Computed values

LaYO3 in P3m1, -0.75% uniaxial strain along [0001]
functional: DFT (PBEsol)
energy relative to the unstrained cell: 0.321 meV/atom
uniaxial stress, positive in tension: -0.804 GPa

Hf2SnGeO8 in Cmmm
functional: r2SCAN meta-GGA
lattice constant a: 6.636 Å
lattice constant b: 6.700 Å
lattice constant c: 6.247 Å
density: 8.086 g/cm³
mean distance to the nearest neighbour: 1.974 Å
shortest distance from Hf to its first shell of neighbours: 2.055 Å

Ga4TeSe2S in R3m, +4.5% biaxial strain in the (0001) plane
functional: PBE+D3(BJ)
lattice constant a: 3.986 Å
lattice constant c: 45.97 Å
density: 4.699 g/cm³
mean distance to the nearest neighbour: 2.502 Å
shortest distance from Ga to its first shell of neighbours: 2.445 Å
longest distance from Ga to its first shell of neighbours: 2.649 Å

Eu6Os7Ga16 in Fm-3m
functional: PBE+U
volume: 18.6 Å³ per atom

Heusler MnNi2Sn in Fm-3m
functional: DFT (PBE)
lattice constant a: 6.058 Å
density: 8.693 g/cm³
mean distance to the nearest neighbour: 2.623 Å
expt.: a = 6.052 Å (L2_1)

Tl9Sb2AsS9 in P3m1, +2% biaxial strain in the (11-20) plane
functional: HSE06@PBE
theoretical smallest direct gap: 2.178 eV

Rb4Co2O5 in C2/c
functional: PBE+U
energy of formation: -1.52 eV per atom

Ba3Mo2O7 in I4/mmm
functional: DFT-LDA
theoretical band gap: 0.00 eV